Calculations on interstitial Al in α-Al2O3 (R-3c) (charge -2, spin 1/2, about C3 symmetry, nucleus: Al with 6 O at 2.00 to 2.14 Å, 2.41 Å from the atom with the most spin) with DD-PBE0 on HSE06 geometries (remark: the state is in doubt; the isotropic part lacks core polarization) yield an isotropic hyperfine parameter a for ²⁷Al of 48.6 MHz and a ²⁷Al dipolar hyperfine coupling b (A∥ = a_iso + 2b) of 1.63 MHz.
Calculations on the O_N–V_N complex in wurtzite aluminum nitride (P63mc) (charge +1, spin 1/2, about Cs symmetry, nucleus: Al with 2 N at 1.88 Å and 1 O at 1.99 Å, with the most spin) with HSE06 hybrid DFT (remark: the isotropic part lacks core polarization) yield an isotropic hyperfine parameter a for ²⁷Al of 410 MHz and a ²⁷Al dipolar hyperfine coupling b (A∥ = a_iso + 2b) of 20.5 MHz.